Simulation summary

formula & symmetry & system & experiment & functional & remark & result \\
\hline
AuGaO$_2$ & No. 194 & - & - & GGA-PBEsol & - & average DOS within approximately ±0.2 eV of the Fermi level 0.091 states/eV per atom \\
Ba$_2$O$_5$I & No. 5 & on the lattice of Sr2O5I & - & r²SCAN & - & average DOS within approximately ±0.2 eV of the Fermi level 0.495 states/eV per atom \\
ZrV$_2$B$_6$ & No. 191 & - & - & GGA-PBEsol & - & average DOS within approximately ±0.2 eV of the Fermi level 0.378 states/eV per atom; shear modulus (VRH average) 232.5 GPa; Young's modulus E in the Hill approximation 543.7 GPa; elastic stiffness coefficient c$_{11}$ 642.9 GPa; elastic stiffness coefficient c$_{12}$ 91.59 GPa; elastic stiffness coefficient c$_{13}$ 142.8 GPa \\
TiNiSi$_2$ & No. 129 & - & - & r²SCAN & - & average DOS within approximately ±0.2 eV of the Fermi level 0.691 states/eV per atom \\
FeSi-type MnSi & - & +0.75% biaxial strain in the (001) plane & unstrained MnSi (B20, P213): ordered moment = 0.4 μB (for Mn, approximate, low-temperature helical phase) & r²SCAN & - & average DOS within approximately ±0.2 eV of the Fermi level 0.279 states/eV per atom; near-E$_F$ spin polarization -53.51 %; largest local spin magnetic moment μ$_{spin}$ 2.271 μB; strain energy 1.617 meV atom⁻¹; mean in-plane stress σ$_∥$ (positive = tensile) 2.850 GPa \\
Nb2CSb MAX phase & P63/mmc & - & - & mBEEF & - & average DOS within approximately ±0.2 eV of the Fermi level 0.551 states/eV per atom \\
TaPd$_5$ & No. 65 & +2.4% biaxial strain in the (010) plane & - & HSE12s+SOC & - & average DOS within approximately ±0.2 eV of the Fermi level 0.383 states/eV per atom; strain energy 12.26 meV atom⁻¹; mean in-plane stress σ$_∥$ (positive = tensile) 4.948 GPa \\
Sc$_2$IrNi$_3$ & No. 166 & - & - & r²SCAN & - & average DOS within approximately ±0.2 eV of the Fermi level 0.915 states/eV per atom; ħω_p (directional average) 3.879 eV; in-plane Drude plasma frequency 3.876 eV; c-axis Drude plasma frequency 3.885 eV; bulk resistivity × MFP, directional mean 10.48 10⁻¹⁶ Ω m²; resistivity–mean free path product in the basal plane 10.39 10⁻¹⁶ Ω m² \\
HfTiSe$_2$Te$_2$ & No. 10 & - & - & LDA & - & average DOS within approximately ±0.2 eV of the Fermi level 0.325 states/eV per atom \\
TiVNi$_2$Si$_4$ & No. 123 & - & - & PBEsol+SOC & - & average DOS within approximately ±0.2 eV of the Fermi level 0.616 states/eV per atom; largest local spin magnetic moment μ$_{spin}$ 0.600 μB; largest magnitude of the atomic orbital moment μ$_L$ 0.011 μB \\
L21 Co$_2$MnSn & - & - & ordered moment = 3.6 μB (L2_1, for Mn) & r²SCAN & - & average DOS within approximately ±0.2 eV of the Fermi level 0.429 states/eV per atom; average Fermi velocity 4.889 10⁵ m/s; near-E$_F$ spin polarization 18.58 %; largest local spin magnetic moment μ$_{spin}$ 3.465 μB \\
NiGe & No. 198 & - & - & GGA-PBEsol & doubtful: the average over energy may be far from the value at the Fermi level itself, and can even change the other way & average DOS within approximately ±0.2 eV of the Fermi level 0.426 states/eV per atom \\
ThSi2-type YSi$_2$ & No. 141 & +3% biaxial strain in the (110) plane & - & HSE06 & - & average DOS within approximately ±0.2 eV of the Fermi level 0.253 states/eV per atom; strain energy 19.47 meV atom⁻¹; mean in-plane stress σ$_∥$ (positive = tensile) 5.188 GPa \\
In$_2$BNAs$_2$ & No. 156 & - & - & GGA-PBEsol & - & average DOS within approximately ±0.2 eV of the Fermi level 0.134 states/eV per atom; shear modulus (VRH average) 28.16 GPa; Young's modulus E in the Hill approximation 75.74 GPa; elastic stiffness coefficient c$_{11}$ 114.6 GPa; elastic stiffness coefficient c$_{12}$ 53.29 GPa; elastic stiffness coefficient c$_{13}$ 57.02 GPa \\
NbHf2SiC4 & P3m1 & on the lattice of NbTi2SiC4 & - & TM & - & average DOS within approximately ±0.2 eV of the Fermi level 0.368 states/eV per atom \\
Ti$_2$IrSi$_2$ & No. 127 & - & - & BLYP & - & average DOS within approximately ±0.2 eV of the Fermi level 0.568 states/eV per atom \\
Zr$_3$SiSe & No. 63 & - & - & HSE06 & - & average DOS within approximately ±0.2 eV of the Fermi level 0.298 states/eV per atom \\
CaPtGeSi$_2$ & No. 107 & - & - & r²SCAN & - & average DOS within approximately ±0.2 eV of the Fermi level 0.263 states/eV per atom; ħω_p (directional average) 4.484 eV; in-plane Drude plasma frequency 4.708 eV; c-axis Drude plasma frequency 3.998 eV; bulk resistivity × MFP, directional mean 18.95 10⁻¹⁶ Ω m²; resistivity–mean free path product in the basal plane 18.05 10⁻¹⁶ Ω m² \\
Ga3AlN2As2 & Cmm2 & - & - & GGA-PBEsol & - & average DOS within approximately ±0.2 eV of the Fermi level 0.177 states/eV per atom \\
TiFeCoIn & No. 216 & - & - & WC & - & average DOS within approximately ±0.2 eV of the Fermi level 0.330 states/eV per atom; average Fermi velocity 2.085 10⁵ m/s \\
IrB & No. 63 & - & - & r2SCAN+rVV10+SOC & - & average DOS within approximately ±0.2 eV of the Fermi level 0.187 states/eV per atom; average Fermi velocity 5.980 10⁵ m/s \\
V$_3$NbN$_4$ & No. 139 & - & - & GGA-PBEsol & - & average DOS within approximately ±0.2 eV of the Fermi level 0.780 states/eV per atom \\
MgYIr$_2$Ga$_2$ & No. 164 & - & - & LDA+SOC & - & average DOS within approximately ±0.2 eV of the Fermi level 0.311 states/eV per atom \\
W$_3$Ir$_5$ & No. 38 & - & - & r²SCAN & - & average DOS within approximately ±0.2 eV of the Fermi level 0.523 states/eV per atom \\
GeSbTe$_3$ & No. 11 & - & - & HSE12+SOC & doubtful & average DOS within approximately ±0.2 eV of the Fermi level 0.436 states/eV per atom \\
BaFeRhP$_2$ & No. 119 & +1% uniaxial strain along [001], other dimensions held & - & GGA-PBEsol & - & average DOS within approximately ±0.2 eV of the Fermi level 0.444 states/eV per atom; strain energy 0.727 meV atom⁻¹; uniaxial normal stress (compression negative) 1.245 GPa \\
HfW$_2$SiC$_4$ & No. 156 & - & - & r2SCAN+rVV10 & - & average DOS within approximately ±0.2 eV of the Fermi level 0.197 states/eV per atom \\
YScSe$_2$ & No. 160 & - & - & GGA-PBEsol & - & average DOS within approximately ±0.2 eV of the Fermi level 0.332 states/eV per atom; average Fermi velocity 3.008 10⁵ m/s; shear modulus (VRH average) 50.10 GPa; Young's modulus E in the Hill approximation 126.2 GPa; elastic stiffness coefficient c$_{11}$ 138.9 GPa; elastic stiffness coefficient c$_{12}$ 48.85 GPa \\
Ti$_6$InGe & No. 187 & - & - & HSE06 & - & average DOS within approximately ±0.2 eV of the Fermi level 0.461 states/eV per atom \\
In$_2$BiSe & No. 166 & - & - & r²SCAN & - & average DOS within approximately ±0.2 eV of the Fermi level 0.370 states/eV per atom; average Fermi velocity 9.079 10⁵ m/s; shear modulus (VRH average) 16.60 GPa; Young's modulus E in the Hill approximation 44.97 GPa; elastic stiffness coefficient c$_{11}$ 70.83 GPa; elastic stiffness coefficient c$_{12}$ 40.58 GPa \\
Hf2Zr2CN3 & Cmmm & - & - & r²SCAN & - & average DOS within approximately ±0.2 eV of the Fermi level 0.249 states/eV per atom \\
ordered Al$_{0.75}$In$_{0.25}$Se & No. 221 & +1.6% uniaxial strain along [110], other dimensions held & - & LDA & - & average DOS within approximately ±0.2 eV of the Fermi level 0.504 states/eV per atom \\